crystal & symmetry & system & method & remark & result \\
\hline
orthorhombic MoO9W2 & Cmmm, #65 & (001)-plane biaxial strain: +1.6% & PBEsol & - & maximum first-shell bond length around molybdenum 1.922 angstrom; ε_⊥ (normal to the (001) plane) -0.182 % \\
WMo7N8 & P2/m & +0.5% biaxial strain in the (100) plane & PBE & - & maximum first-shell bond length around molybdenum 2.200 angstrom; ε_⊥ (normal to the (100) plane) -0.359 % \\
orthorhombic CMo2N4Nb3 & Amm2, #38 & - & PBE & - & maximum first-shell bond length around molybdenum 2.212 angstrom \\
orthorhombic Mo2ReS8V & Pmm2, #25 & (010)-plane biaxial strain: -2.4% & r2SCAN+D3(BJ) & - & maximum first-shell bond length around molybdenum 2.408 angstrom; ε_⊥ (normal to the (010) plane) 0.786 % \\
orthorhombic Ge2MoSi2W & Amm2, #38 & (001)-plane biaxial strain: +0.5% & PBE & - & maximum first-shell bond length around molybdenum 2.741 angstrom; ε_⊥ (normal to the (001) plane) -0.206 % \\
monoclinic Mo4Re & C2/m, #12 & (001)-plane biaxial strain: +0.5% & PBEsol & - & maximum first-shell bond length around molybdenum 2.734 angstrom; ε_⊥ (normal to the (001) plane) -0.501 % \\
MoCoSi & Amm2 & +1% uniaxial strain along [001] & PBEsol & - & maximum first-shell bond length around molybdenum 2.914 angstrom; average Poisson strain -0.249 % \\
monoclinic Mo2S3 & P2_1/m, #11 & (100)-plane biaxial strain: +2.4% & PBE & - & maximum first-shell bond length around molybdenum 2.841 angstrom; ε_⊥ (normal to the (100) plane) -1.510 % \\
orthorhombic MoO6W & Amm2, #38 & (001)-plane biaxial strain: +0.8% & PBEsol & - & maximum first-shell bond length around molybdenum 1.896 angstrom; ε_⊥ (normal to the (001) plane) -0.762 % \\
orthorhombic MoNSiW & Pmm2, #25 & - & PBE & - & maximum first-shell bond length around molybdenum 2.190 angstrom \\
monoclinic AlGaHfMoO8 & Cm, #8 & (010)-plane biaxial strain: +1.2% & r2SCAN & - & maximum first-shell bond length around molybdenum 2.200 angstrom; ε_⊥ (normal to the (010) plane) -0.738 % \\
monoclinic Mo3S3Te5W & Pm, #6 & (001)-plane biaxial strain: -0.8% & rev-vdW-DF2 & - & maximum first-shell bond length around molybdenum 2.743 angstrom; ε_⊥ (normal to the (001) plane) 0.408 % \\
TiMoSi2 & Pmm2 & +0.75% biaxial strain in the (001) plane & r2SCAN & - & maximum first-shell bond length around molybdenum 3.140 angstrom; ε_⊥ (normal to the (001) plane) -0.797 % \\
orthorhombic MoNb2S8W & Pmm2, #25 & (010)-plane biaxial strain: +3% & r2SCAN+rVV10 & - & maximum first-shell bond length around molybdenum 2.466 angstrom; ε_⊥ (normal to the (010) plane) -1.704 % \\
MoO2Br2 & - & sheet, +1% biaxial strain in its plane & PBE & doubtful & maximum first-shell bond length around molybdenum 1.750 angstrom \\
orthorhombic HfMo2Si2Zr & Pmc2_1, #26 & - & r2SCAN & - & maximum first-shell bond length around molybdenum 2.738 angstrom \\
W3MoSe4Te4 & Cm & +1.6% biaxial strain in the (100) plane & PBE+D3(BJ) & - & maximum first-shell bond length around molybdenum 2.712 angstrom; ε_⊥ (normal to the (100) plane) -0.679 % \\
orthorhombic B4CrMo2Ti & Amm2, #38 & (100)-plane biaxial strain: -2% & PBE & - & maximum first-shell bond length around molybdenum 2.356 angstrom; ε_⊥ (normal to the (100) plane) 1.093 % \\
monoclinic Mo4S3Te5 & Cm, #8 & uniaxially strained by -1.5% along [100] & r2SCAN+rVV10 & - & maximum first-shell bond length around molybdenum 2.736 angstrom; average Poisson strain 0.130 % \\
orthorhombic MoO3 & Cmcm, #63 & uniaxially strained by -1.2% along [001] & rev-vdW-DF2 & - & maximum first-shell bond length around molybdenum 1.679 angstrom; average Poisson strain 0.655 % \\
monoclinic MoS3Ti & P2_1/m, #11 & (001)-plane biaxial strain: -0.75% & r2SCAN & - & maximum first-shell bond length around molybdenum 2.782 angstrom; ε_⊥ (normal to the (001) plane) 0.448 % \\
orthorhombic Mo3ReS8 & Pmm2, #25 & uniaxially strained by +1.5% along [010] & PBE+D3(BJ) & - & maximum first-shell bond length around molybdenum 2.440 angstrom \\
orthorhombic MoTaW & Fmm2, #42 & uniaxially strained by +1.5% along [100] & PBE & - & maximum first-shell bond length around molybdenum 2.806 angstrom; average Poisson strain -0.423 % \\
W2Mo2SeTe7 & Pm & -1% biaxial strain in the (001) plane & PBE+D3(BJ) & - & maximum first-shell bond length around molybdenum 2.822 angstrom; ε_⊥ (normal to the (001) plane) 1.566 % \\
orthorhombic MoO6Zr & Pmm2, #25 & - & PBEsol & - & maximum first-shell bond length around molybdenum 1.946 angstrom \\
monoclinic Mo5W2 & C2/m, #12 & uniaxially strained by -0.5% along [001] & PBEsol & - & maximum first-shell bond length around molybdenum 2.729 angstrom; average Poisson strain 0.159 % \\
orthorhombic AgMo & Cmmm, #65 & uniaxially strained by +1% along [001] & PBE & - & maximum first-shell bond length around molybdenum 3.328 angstrom; average Poisson strain -0.281 % \\